Calculated properties

| compound | system | theory | remark | infrared intensity per cell for polarization perpendicular to the surface [km/mol] |
|---|---|---|---|---|
| α-cristobalite SiO2(101) surface with 4.9 NH2/nm² | band of the antisymmetric Hf-Cl stretch of Cl bonded to Hf (mixed with the symmetric Hf-N stretch of NH2 bonded to Hf and Si; one mode per cell) at the reacting site after the step N-H* + HfCl4 → N-HfCl3* + HCl, cell covering 1.6 square nanometres | rev-vdW-DF2 | not checked against measurements; one of several forms of this termination; the product may have lower forms; less sure, as it couples to atoms that were held | 11 |